| Crystal | Space group | System | Theory | Remark | Result |
|---|---|---|---|---|---|
| Nb3V2N5 | P-6m2 | neutral vanadium vacancy, 40 atoms per supercell | PBEsol+DMFT | - | largest screened d-shell local moment in the paramagnetic phase 0.472 μ_B; largest instantaneous d-electron local moment 1.747 μ_B |
| Au3InBi2 | C2/m | Mg substituting for In, 1 in 6 | DFT (PBEsol) | doubtful | DOS near EF (about ±0.4 eV) 0.339 states/eV per atom |
| YScRhPt | P4mm | (110)-oriented surface, 4.7 Å slab | DFT (PBEsol) | - | surface energy γ 1.29 J/m² |
| Mg4Se3S | Pm-3m | - | MACE-MPA-0+D3(BJ) (machine-learned potential) | - | formation energy referenced to the Fm-3m phases of MgSe and MgS 19.25 meV per atom |
| NbPdSi | P-62m | - | DFT (PBEsol) | - | lowest zone-center optical phonon frequency (negative if imaginary) 121.4 cm^-1 |
| ZrW2O8 | P-3m1 | 2D sheet, 2L | SevenNet-l3i5+D3(BJ) (machine-learned potential) | - | energy of cleavage 0.51 J/m² |
| K2HgSnSe4 | I-42m | (100)-oriented surface, 12.0 Å slab | DFT-LDA | doubtful: it includes the strain energy of another functional's geometry | surface energy γ 0.30 J/m² |
| In2Si2O7 | Fd-3m | Ir substituting for In, 1 in 8 | HSE06 hybrid DFT | - | computed widest band gap in the vicinity of the Fermi level 2.916 eV; computed energy of the lowest unoccupied state relative to the highest occupied state 2.916 eV |